First-principles data

Ga-doped antipolar orthorhombic Pbca ZrO2 with 12.5% Ga on the cation sites and 3.12% charge-compensating O vacancies on the O sites, polar-phase (111) in-plane lattice, ε∥ = 0%, this phase in its lowest-energy epitaxial orientation, single quasirandom Zr28Ga4O62 supercell / HSE06 on r²SCAN+rVV10 geometries (remark: not checked against measurements; the polar phase is strongly distorted) / E_HOMO − E_HOMO(polar Pca2_1 film), anion-aligned: 0.00 eV / CBO with respect to the polar Pca21 film, aligned at the anions: -0.13 eV
polar o-ZrO2 with 6.25% of the cations replaced by Ga and 1.56% of the O sites left vacant as compensation, polar-phase (001) in-plane lattice, ε∥ = -3%, this phase in its lowest-energy epitaxial orientation, single quasirandom Zr30Ga2O63 supercell / HSE06 on r²SCAN+rVV10 geometries (remark: not checked against measurements) / E_HOMO − E_HOMO(polar Pca2_1 film), anion-aligned: -0.16 eV / CBO with respect to the polar Pca21 film, aligned at the anions: -0.29 eV
charge-compensated La-doped tetragonal Hf0.5Zr0.5O2 (P42/nmc) with La on 12.5% of cation sites and vacancies on 3.12% of O sites, polar-phase (001) in-plane lattice, ε∥ = 0%, this phase in its lowest-energy epitaxial orientation, single quasirandom Hf14Zr14La4O62 supercell / HSE06 on r²SCAN+rVV10 geometries (remark: not checked against measurements; the tetragonal cell is distorted, and is tetragonal only on average) / E_HOMO − E_HOMO(polar Pca2_1 film), anion-aligned: 0.06 eV / CBO with respect to the polar Pca21 film, aligned at the anions: 0.21 eV
non-polar orthorhombic (Pbcn) HfO2 with Y on 6.25% of the cation sites and Ta on 6.25% of the cation sites, clamped to the polar phase's (001) plane at -2% biaxial strain, in its own lowest orientation, one quasi-random Hf28Y2Ta2O64 cell / HSE06 on r²SCAN+rVV10 geometries (remark: not checked against measurements) / E_HOMO − E_HOMO(polar Pca2_1 film), anion-aligned: -0.40 eV / CBO with respect to the polar Pca21 film, aligned at the anions: 0.15 eV
tetragonal (P42/nmc) ZrO2 with uncompensated vacancies on 3.12% of the O sites, clamped to the polar phase's (001) plane at 0% biaxial strain, in its own lowest orientation, Zr32O62 cell / HSE06 on r²SCAN+rVV10 geometries (remark: not checked against measurements) / E_HOMO − E_HOMO(polar Pca2_1 film), anion-aligned: 0.46 eV / CBO with respect to the polar Pca21 film, aligned at the anions: 0.19 eV
indium-doped ZrO2, monoclinic P21/c polymorph, 6.25% cation-site substitution, 1.56% of O sites vacant as compensation, polar-phase (001) in-plane lattice, ε∥ = -2%, this phase in its lowest-energy epitaxial orientation, single quasirandom Zr30In2O63 supercell / HSE06 on r²SCAN+rVV10 geometries (remark: not checked against measurements) / E_HOMO − E_HOMO(polar Pca2_1 film), anion-aligned: -0.14 eV / CBO with respect to the polar Pca21 film, aligned at the anions: -0.15 eV
polar orthorhombic (Pca21) Hf0.5Zr0.5O2, polar-phase (011) in-plane lattice, ε∥ = 0%, this phase in its lowest-energy epitaxial orientation, single quasirandom Hf16Zr16O64 supercell / HSE06 on r²SCAN+rVV10 geometries (remark: not checked against measurements) / E_HOMO − E_HOMO(polar Pca2_1 film), anion-aligned: 0.00 eV / CBO with respect to the polar Pca21 film, aligned at the anions: 0.00 eV
HfO2 + 6.25 at.% Al + 6.25 at.% Nb (cation basis), orthorhombic Pbca, antipolar, polar-phase (001) in-plane lattice, ε∥ = 0%, this phase in its lowest-energy epitaxial orientation, single quasirandom Hf28Al2Nb2O64 supercell / HSE06 on r²SCAN+rVV10 geometries (remark: not checked against measurements) / E_HOMO − E_HOMO(polar Pca2_1 film), anion-aligned: -0.04 eV / CBO with respect to the polar Pca21 film, aligned at the anions: -0.16 eV
polar orthorhombic (Pca21) Hf0.5Zr0.5O2 with Ca on 6.25% of the cation sites and compensating vacancies on 3.12% of the O sites, clamped to the polar phase's (111) plane at +2% biaxial strain, in its own lowest orientation, one quasi-random Hf15Zr15Ca2O62 cell / HSE06 on r²SCAN+rVV10 geometries (remark: not checked against measurements) / E_HOMO − E_HOMO(polar Pca2_1 film), anion-aligned: 0.00 eV / CBO with respect to the polar Pca21 film, aligned at the anions: 0.00 eV
tetragonal (P42/nmc) HfO2 with Er on 6.25% of the cation sites and compensating vacancies on 1.56% of the O sites, clamped to the polar phase's (001) plane at 0% biaxial strain, in its own lowest orientation, one quasi-random Hf30Er2O63 cell / HSE06 on r²SCAN+rVV10 geometries (remark: not checked against measurements; the tetragonal cell is distorted, and is tetragonal only on average; 4f levels left out) / E_HOMO − E_HOMO(polar Pca2_1 film), anion-aligned: -0.08 eV / CBO with respect to the polar Pca21 film, aligned at the anions: 1.09 eV
charge-compensated Mg-doped tetragonal Hf0.5Zr0.5O2 (P42/nmc) with Mg on 6.25% of cation sites and vacancies on 3.12% of O sites, polar-phase (111) in-plane lattice, ε∥ = +2%, this phase in its lowest-energy epitaxial orientation, single quasirandom Hf15Zr15Mg2O62 supercell / HSE06 on r²SCAN+rVV10 geometries (remark: not checked against measurements; the tetragonal cell is distorted, and is tetragonal only on average) / E_HOMO − E_HOMO(polar Pca2_1 film), anion-aligned: -0.06 eV / CBO with respect to the polar Pca21 film, aligned at the anions: 0.16 eV
orthorhombic antipolar HfO2 (space group No. 61, Pbca) containing titanium on 12.5% of its cation sites, polar-phase (111) in-plane lattice, ε∥ = +2%, this phase in its lowest-energy epitaxial orientation, single quasirandom Hf28Ti4O64 supercell / HSE06 on r²SCAN+rVV10 geometries (remark: not checked against measurements) / E_HOMO − E_HOMO(polar Pca2_1 film), anion-aligned: 0.00 eV / CBO with respect to the polar Pca21 film, aligned at the anions: -0.15 eV
charge-compensated Gd-doped tetragonal HfO2 (P42/nmc) with Gd on 12.5% of cation sites and vacancies on 3.12% of O sites, polar-phase (111) in-plane lattice, ε∥ = +2%, this phase in its lowest-energy epitaxial orientation, single quasirandom Hf28Gd4O62 supercell / HSE06 on r²SCAN+rVV10 geometries (remark: not checked against measurements; the tetragonal cell is distorted, and is tetragonal only on average; 4f levels left out) / E_HOMO − E_HOMO(polar Pca2_1 film), anion-aligned: 0.04 eV / CBO with respect to the polar Pca21 film, aligned at the anions: 0.55 eV
polar orthorhombic (Pca21) HfO2 with La on 6.25% of the cation sites and compensating vacancies on 1.56% of the O sites, clamped to the polar phase's (111) plane at +2% biaxial strain, in its own lowest orientation, one quasi-random Hf30La2O63 cell / HSE06 on r²SCAN+rVV10 geometries (remark: not checked against measurements) / E_HOMO − E_HOMO(polar Pca2_1 film), anion-aligned: 0.00 eV / CBO with respect to the polar Pca21 film, aligned at the anions: 0.00 eV
charge-compensated Ca-doped tetragonal HfO2 (P42/nmc) with Ca on 6.25% of cation sites and vacancies on 3.12% of O sites, polar-phase (001) in-plane lattice, ε∥ = +2%, this phase in its lowest-energy epitaxial orientation, single quasirandom Hf30Ca2O62 supercell / HSE06 on r²SCAN+rVV10 geometries (remark: not checked against measurements; the tetragonal cell is distorted, and is tetragonal only on average) / E_HOMO − E_HOMO(polar Pca2_1 film), anion-aligned: -0.06 eV / CBO with respect to the polar Pca21 film, aligned at the anions: 0.75 eV
Ba-doped antipolar orthorhombic Pbca Hf0.5Zr0.5O2 with 3.12% Ba on the cation sites and 1.56% charge-compensating O vacancies on the O sites, polar-phase (111) in-plane lattice, ε∥ = 0%, this phase in its lowest-energy epitaxial orientation, single quasirandom Zr16Hf15BaO63 supercell / HSE06 on r²SCAN+rVV10 geometries (remark: not checked against measurements) / E_HOMO − E_HOMO(polar Pca2_1 film), anion-aligned: -0.09 eV / CBO with respect to the polar Pca21 film, aligned at the anions: 0.04 eV
charge-compensated Nd-doped tetragonal ZrO2 (P42/nmc) with Nd on 6.25% of cation sites and vacancies on 1.56% of O sites, polar-phase (111) in-plane lattice, ε∥ = 0%, this phase in its lowest-energy epitaxial orientation, single quasirandom Zr30Nd2O63 supercell / HSE06 on r²SCAN+rVV10 geometries (remark: not checked against measurements; the tetragonal cell is distorted, and is tetragonal only on average; 4f levels left out) / E_HOMO − E_HOMO(polar Pca2_1 film), anion-aligned: -0.01 eV / CBO with respect to the polar Pca21 film, aligned at the anions: 0.71 eV